Simulation summary

formula & symmetry & case & theory & remark & result & experiment \\
\hline
Nb$_{2}$MoRu$_{9}$ & P4/mmm, no. 123 & -3% biaxial strain parallel to (110) & DFT-PBE & - & volume 14 Å³ per atom & - \\
hcp Ni & P63/mmc & spins ferromagnetic & DFT-r2SCAN & - & calculated band gap 0.0 eV & Ni (Fm-3m): band gap 0 eV (a metal, no gap) \\
BeCd$_{2}$HgTe$_{4}$ & Pm, no. 6 & +1.5% (010) biaxial strain, out-of-plane dimension fixed & AM05 & - & calculated band gap 0.5 eV & - \\
delta-tungsten mononitride & - & -1.2% biaxial strain parallel to (0001) & PBE+SOC & - & density of states within about 0.2 eV of the Fermi level 0.540 states/eV per atom; mean Fermi velocity 6.532 10⁵ m/s & - \\
BiCoO$_{2}$S & P4mm, no. 99 & - & AM05 & doubtful & density of states within about 0.2 eV of the Fermi level 0.769 states/eV per atom & - \\
YCl$_{3}$ (yttrium chloride) & - & atomically thin sheet & DFT-PBE & without LO-TO splitting & highest zone-center phonon frequency 299 cm⁻¹ & - \\
InGa$_{3}$Al$_{2}$N$_{6}$ & P3m1, no. 156 & +2.25% biaxial strain parallel to (0001) & DFT-PBE & - & strain normal to the (0001) plane -1.122 % & - \\
CdAg & Pm-3m, no. 221 & - & DFT-PBEsol & - & Poisson's ratio (Hill average) 0.399 & - \\
MgPt$_{2}$ & Fd-3m, no. 227 & - & DFT-PBE & - & lowest optical phonon at the zone centre (negative if imaginary) -44.75 cm⁻¹ & - \\
vacancy-ordered double perovskite cesium tellurium chloride & - & - & DFT (LDA) & - & hole mass (harmonic mean over directions) 2.554 m_e & - \\
Ga3PAsSb & Cm & - & DFT-PBEsol & doubtful: it includes the strain energy of another functional's geometry & formation energy -0.2 eV per atom & - \\
SrCaTi$_{2}$O$_{6}$ & Cmmm, no. 65 & +1% biaxial strain parallel to (001) & RPBE+U & - & energy relative to the unstrained cell 2.016 meV/atom; mean in-plane stress, positive in tension 2.587 GPa & - \\